At the GFN1-xTB (tight binding) level, BN (Fmm2) (uniaxially strained by +2% along [010]) shows a softest optical mode frequency at q = 0 (negative if unstable) of 636.3 cm^-1.

At the PBE level, Y2ScInN4 (I4/mmm) (-1% biaxial strain in the (110) plane) shows a softest optical mode frequency at q = 0 (negative if unstable) of 103.0 cm^-1.

At the PBEsol level, Si$_3$C (P$\bar{4}$m2) ((001) biaxial strain, ε = +2.4%) shows a softest optical mode frequency at q = 0 (negative if unstable) of 181.4 cm^-1.

According to PBEsol, PbSO$_4$ (Pmn2$_1$) has a softest optical mode frequency at q = 0 (negative if unstable) of 30.37 cm^-1.

According to LDA, a freestanding sheet of H$_2$FeO$_2$ (ε$_{biax}$ = +0.5% in plane) has a softest optical mode frequency at q = 0 (negative if unstable) of 250.1 cm^-1.

According to PBEsol, WMo2 (P-3m1) (+3.6% biaxial strain in the (0001) plane) has a softest optical mode frequency at q = 0 (negative if unstable) of 155.2 cm^-1.

At the PBE level, In2BPSb2 (P3m1) shows a softest optical mode frequency at q = 0 (negative if unstable) of 33.18 cm^-1.

According to LDA, Cd2Ge (Fm-3m) has a softest optical mode frequency at q = 0 (negative if unstable) of 99.67 cm^-1.

According to vdW-DF-C09, the gallium aluminum antimonide Ga$_2$AlSb$_3$ (Imm2) has a softest optical mode frequency at q = 0 (negative if unstable) of 52.20 cm^-1.

According to PBE+D3(BJ), Al$_2$NP (R3m) ((0001) biaxial strain, ε = +1%) has a softest optical mode frequency at q = 0 (negative if unstable) of 150.5 cm^-1.

At the PET-MAD-S 1.6+D3(BJ) (machine-learned potential) level, the yttrium aluminum phosphide Y$_5$AlP$_6$ (P$\bar{6}$m2) shows a softest optical mode frequency at q = 0 (negative if unstable) of 43.40 cm^-1.

At the PET-OMat-S (machine-learned potential) level, the indium scandium aluminum nitride In$_4$ScAlN$_6$ (P3m1) (under an applied pressure of 15 GPa) shows a softest optical mode frequency at q = 0 (negative if unstable) of 43.44 cm^-1.

According to PBE, SrCaNCl (R3m) ((0001) in-plane biaxial strain of +3.6%, no out-of-plane cell relaxation) has a softest optical mode frequency at q = 0 (negative if unstable) of 90.35 cm^-1 and a mean clamped-ion dielectric constant of 4.618.

At the PET-OMAD-S (machine-learned potential) level, the cesium bismuth fluoride CsBiF$_6$ (R$\bar{3}$) shows a softest optical mode frequency at q = 0 (negative if unstable) of 41.78 cm^-1.

At the PET-OMat-S (machine-learned potential) level, the Co-Au-Sn compound Co$_3$Au$_3$Sn$_2$ (R$\bar{3}$m) (remark: doubtful: it relaxed to a cell whose proportions differ from the given one's by over 8%) shows a softest optical mode frequency at q = 0 (negative if unstable) of 44.75 cm^-1.

According to modified Tersoff (force field), Si (C2/m) ((001) biaxial strain, ε = +0.8%) has a softest optical mode frequency at q = 0 (negative if unstable) of 78.37 cm^-1.